Computed values

| compound | space group | system | method | remark | result |
|---|---|---|---|---|---|
| CdVO3 | Pnma | (100) surface, 21.4 Å film | r2SCAN meta-GGA | - | ionisation energy 3.99 eV |
| Ca2Ni3O8(1 1 0) | C2/m, no. 12 | 10.0 Å thin film | r2SCAN+rVV10 | - | electron affinity (EA) 4.94 eV |
| Zr5AlPb2 | I4/mcm | - | BEEF-vdW | - | density of electronic states g(E) within roughly 0.4 eV on either side of the Fermi level 0.980 states/eV per atom |
| GeNi3Pd3Si2 | P31m, no. 157 | Co_{Si}, site fraction 1/6 | vdW-DF | doubtful: it includes the strain energy of another functional's geometry | substitution energy 2.02 eV |